Calculated properties

## β-Si3N4(0001) surface with 6.0 NH2 and 6.0 NH groups per nm², N atom (in AlCl2H5HfN3; bonded to H, Al and Hf; donating an H bond to N) of the adsorbed product of the step Hf-N-H* + AlCl3 → Hf-N-AlCl2* + HCl (earlier: HfCl4 binds at N-H and loses Cl as HCl, then NH3 replaces the grafted group's Cl with NH2, releasing HCl (three times)), at a coverage of 0.67/nm²
r²SCAN on r²SCAN+rVV10 geometries results
remark: the product may have lower forms
Bader effective charge of nitrogen in the ground state: -1.76 e
Bader charge on N in the core-hole state, including the charge of the hole: -1.45 e
Bader electrons gained by the adsorbate upon core-hole creation (overestimates the charge transfer): 0.22